Simulation summary

WC gives CuPdAu7 (space group P-31m, trigonal) (remark: doubtful: it includes the strain energy of another functional's geometry) an E − E(P312 ordering) of 7.189 meV atom⁻¹.
HSEsol+SOC predicts that RbLiPtF6 (space group P-31m, trigonal) (remark: doubtful: it includes the strain energy of another functional's geometry) has an E − E(P312 ordering) of 739.8 meV atom⁻¹.
r2SCAN predicts that MgTlO6Br (space group P-31m, trigonal) has an E − E(P312 ordering) of 385.4 meV atom⁻¹.
optB88-vdW gives SrIrRhO6 (space group P-31c, trigonal) (remark: doubtful: it includes the strain energy of another functional's geometry) an E − E(P312 ordering) of 0.114 meV atom⁻¹.
SCAN0 gives BaPtTeS6 (space group P-31c) (remark: doubtful: it includes the strain energy of another functional's geometry) an E − E(P312 ordering) of 0.371 meV atom⁻¹.
revPBE0 predicts that MnPdPtO6 (space group P-31c) (remark: doubtful: it includes the strain energy of another functional's geometry) has an E − E(P312 ordering) of 0.316 meV atom⁻¹.
PBEsol+D3(BJ) predicts that SrCuTeO6 (space group P-31m) (remark: doubtful: it includes the strain energy of another functional's geometry) has an E − E(P312 ordering) of 243.3 meV atom⁻¹.